Computed values

crystal & symmetry & theory & remark & net magnetization [μB per atom] & experimental value \\
\hline
Al1 Be1 Cu1 S7 Si2 & P31, no. 144 & DFT-r2SCAN & - & 0.0 & - \\
Hg4InGa7O16 & R-3m & r2SCAN+rVV10 & - & 0.0 & - \\
C12 Ge6 Ta9 Ti4 V5 & P3m1, no. 156 & DFT-r2SCAN & the magnetic order is undecided & 0.1 & - \\
F1 N1 Sr2 & I41/amd, no. 141 & DFT-r2SCAN & - & 0.0 & - \\
YNiAl & P-62m & DFT-r2SCAN & - & 0.0 & - \\
Al2 Dy1 Si1 & Cmcm, no. 63 & DFT-r2SCAN & 4f moments left out & 0.0 & - \\
Ni1 P1 Ta4 & Pmc21, no. 26 & DFT-r2SCAN & - & 0.0 & - \\
ErHf2Os3 & P4/mmm & DFT-r2SCAN & 4f moments left out & 0.0 & - \\
rock-salt ThC & Fm-3m, no. 225 & r2SCAN+rVV10 & - & 0.0 & - \\
Be1 P2 Zn2 & P1, no. 1 & DFT-r2SCAN & - & 0.0 & - \\
Mg2Zn3Si2O8(O2) & C2221 & DFT-r2SCAN & - & 0.0 & - \\
rhombohedral LaCuO3 & - & r2SCAN+U & - & 0.0 & - \\
Ga1 Ir1 Ti6 & Pm-3, no. 200 & DFT-PBEsol & - & 0.0 & - \\
F1 Hf1 N1 & P21/c, no. 14 & DFT-r2SCAN & - & 0.0 & - \\
D019 YAl3 & - & DFT-r2SCAN & - & 0.0 & - \\
Co1 Ni1 & Pbcm, no. 57 & DFT-r2SCAN & - & 1.3 & Co0.5Ni0.5 (alloy, fcc, Fm-3m): saturation moment per atom = 1.173 μB (298 K) \\